{"compound": "amorphous HfO2 with 6.7 OH per nm²", "system": "C atom (in C7H12HfNO; bonded to 3 H and N; one of 2 alike) of the adsorbed product of the step O-Hf(C5H5)(NMe2)2* + H2O → O-Hf(C5H5)(NMe2)(OH)* + HNMe2 (earlier: HfCp(NMe2)3 binds at O-H and loses NMe2 as HNMe2), coverage 0.84 per nm²", "method": "r2SCAN ΔSCF on r2SCAN+rVV10 geometries", "remark": "its lab check passed, but had no case like this; one small patch, and a learned potential made the glass; the product may have lower forms", "binding energy Eb of the carbon 1s level with respect to the vacuum level of the surface without adsorbates (calibrated to one measured line) [eV]": 290.06}
{"compound": "bare (0001)-oriented β-Si3N4 surface", "system": "C atom (bonded to 3 H and N; one of 4 alike) of intact adsorbed SiMe2(NMe2)2, 0.67 nm⁻² coverage", "method": "r2SCAN ΔSCF on r2SCAN+rVV10 geometries", "remark": "its lab check passed, but had no case like this; the surface is metastable, as it has a lower form; at best metastable, as a reacted form is lower", "binding energy Eb of the carbon 1s level with respect to the vacuum level of the surface without adsorbates (calibrated to one measured line) [eV]": 291.22}
{"compound": "OSiMe3- and OH-terminated amorphous SiO2 (2.1 and 2.1 per nm², respectively)", "system": "surface C atom (bonded to 3 H, and to C of the adsorbate; level with the adsorbate-free surface's top heavy atom) beside reacted CO (turned into C2H3O (with CH3 from the slab, on Si)), 0.69 nm⁻² coverage", "method": "HSE06 ΔSCF on r2SCAN+rVV10 geometries", "remark": "its lab check passed, but had no case like this; one small patch, and a learned potential made the glass; the surface is metastable, as it has a lower form; other products may be lower", "binding energy Eb of the carbon 1s level with respect to the vacuum level of the surface without adsorbates (calibrated to one measured line) [eV]": 289.68}
{"compound": "fully F-covered Si(111) (one terminal F per top Si)", "system": "C atom (bonded to H and 2 C; one of 3 alike) of intact adsorbed pyridine, 0.87 nm⁻² coverage", "method": "r2SCAN ΔSCF on r2SCAN+rVV10 geometries", "remark": "an idealized termination; less sure, as electrons probably drifted into a level that the hole pulls down", "binding energy Eb of the carbon 1s level with respect to the vacuum level of the surface without adsorbates (calibrated to one measured line) [eV]": 291.90}
{"compound": "bare α-Al2O3(0001)", "system": "C atom (bonded to 3 H and C) of intact adsorbed HNEtMe, coverage 0.73 per nm²", "method": "PBEsol ΔSCF on r2SCAN+rVV10 geometries", "binding energy Eb of the carbon 1s level with respect to the vacuum level of the surface without adsorbates (calibrated to one measured line) [eV]": 290.33}
{"compound": "Cu(111) (clean surface)", "system": "C atom (bonded to 3 H and N; one of 8 alike) of intact adsorbed Ti(NMe2)4, 0.67 nm⁻² coverage", "method": "PBEsol ΔSCF on r2SCAN+rVV10 geometries", "remark": "its lab check passed, but had no case like this", "EB(C 1s) (EF = 0, calibrated to one experimental line) [eV]": 285.59}
{"compound": "amorphous InGaZnO4 with a surface OH density of 6.9 nm⁻²", "system": "C atom (in C3H10NOSn; bonded to 3 H and Sn) of the adsorbed product of the step O-SnMe(NMe2)2* + H2O → O-SnMe(NMe2)(OH)* + HNMe2 (earlier: SnMe(NMe2)3 binds at O-H and loses NMe2 as HNMe2), 0.86 nm⁻² coverage", "method": "r2SCAN ΔSCF on r2SCAN+rVV10 geometries", "remark": "its lab check passed, but had no case like this; one small patch, and a learned potential made the glass; the surface is metastable, as it has a lower form; the product may have lower forms", "binding energy Eb of the carbon 1s level with respect to the vacuum level of the surface without adsorbates (calibrated to one measured line) [eV]": 289.70}
{"compound": "bare, unpassivated (101) surface of the anatase polymorph of TiO2", "system": "C atom (bonded to 3 H and N; one of 4 alike) of intact adsorbed SiMe2(NMe2)2, 0.86 nm⁻² coverage", "method": "PBEsol ΔSCF on r2SCAN+rVV10 geometries", "remark": "its lab check passed, but had no case like this", "binding energy Eb of the carbon 1s level with respect to the vacuum level of the surface without adsorbates (calibrated to one measured line) [eV]": 290.77}